Calculated properties

[rev-vdW-DF2] SiN(C(CH3)(NCH(CH3)2))(CH(CH3)2) adsorbed on Ni-terminated δ-Ni2Si(100) (axes b < a < c) (remark: the surface itself rearranges): d(N_ads–Ni_surf), shortest = 1.95 Å, d(Si_ads–Ni_surf), shortest = 2.29 Å, shortest bond between an Si atom of the adsorbate and an Si atom of the surface = 2.41 Å, max. C-C bond length (adsorbate) = 1.53 Å, maximum C–N bond distance in the adsorbate = 1.49 Å, adsorbate N–Si bond length = 1.79 Å
[rev-vdW-DF2] Si(CH3)3(OCH(CH2N(CH3)2)(CH3)) adsorbed on Ni(111): d(N_ads–Ni_surf), shortest = 2.13 Å, adsorbate C–C bond length = 1.53 Å, maximum C–N bond distance in the adsorbate = 1.50 Å, adsorbate C–O bond length = 1.42 Å, adsorbate O–Si bond length = 1.68 Å, maximum Si–C bond distance in the adsorbate = 1.88 Å
[rev-vdW-DF2] N2 on an initially clean (110) surface of NiAl, molecularly adsorbed at 1.08 per nm²: length of the shortest adsorbate-to-surface N-Ni bond = 1.85 Å